Simulation summary

Within LDA, PbGeO2 in Pnma (remark: doubtful: it includes the strain energy of another functional's geometry) is found to have a formation energy from the elements of -1.35 eV per atom.

CaC2-type barium peroxide was studied in HSE06@PBE, where its calculated smallest direct gap equals 3.970 eV.

Within r2SCAN+rVV10, WReS4 in P-6m2 is found to have a DOS within ~0.2 eV of E_F of 0.572 states/eV per atom.

SnPt2Sb2Te6 in R3m was studied in rev-vdW-DF2, where its calculated band gap equals 0.00 eV.